DFT results

Within GGA-PBEsol, cobalt aluminide (CoAl) (Pm-3m) (compression ∥ [110], all other σ_ij = 0) is found to have a true stress in compression at 0.8% strain of 2.51 GPa, a true stress in compression at 2% strain of 6.22 GPa, a true stress in compression at 4% strain of 12.3 GPa, a true stress in compression at 6% strain of 18.1 GPa, a true stress in compression at 8% strain of 23.1 GPa and a true stress in compression at 10% strain of 26.8 GPa.

Within r²SCAN, zirconium nitride (ZrN) (Fm-3m) (compression ∥ [110], all other σ_ij = 0) (remark: past the first instability in r2SCAN) is found to have a true stress in compression at 30% strain of 158.2 GPa.

Within GGA-PBEsol, aluminum arsenide (AlAs) (F-43m) (compression ∥ [110], all other σ_ij = 0) is found to have a true stress in compression at 0.8% strain of 0.85 GPa, a true stress in compression at 2% strain of 2.20 GPa, a true stress in compression at 4% strain of 4.61 GPa, a true stress in compression at 6% strain of 7.25 GPa, a true stress in compression at 8% strain of 10.1 GPa and a true stress in compression at 10% strain of 13.3 GPa.

titanium aluminide (TiAl) (P4/mmm) (L1_0 phase compressed along [110] with lateral and shear stresses relaxed) was studied in r²SCAN, where its true stress in compression at 0.8% strain equals 1.39 GPa, its true stress in compression at 2% strain equals 3.64 GPa, its true stress in compression at 4% strain equals 7.86 GPa, its true stress in compression at 6% strain equals 12.7 GPa, its true stress in compression at 8% strain equals 18.0 GPa and its true stress in compression at 10% strain equals 23.8 GPa.

Within GGA-PBEsol, SiC (F-43m) (in compression along [100], other stresses relaxed) is found to have a true stress in compression at 24% strain of 42.8 GPa, a true stress in compression at 26% strain of 43.6 GPa, a true stress in compression at 28% strain of 44.6 GPa and a true stress in compression at 30% strain of 45.8 GPa.

Within GGA-PBEsol, ruthenium (Ru) (Fm-3m) (compression ∥ [111], all other σ_ij = 0) is found to have a true stress in compression at 0.8% strain of 5.14 GPa, a true stress in compression at 2% strain of 13.4 GPa and a true stress in compression at 4% strain of 28.6 GPa.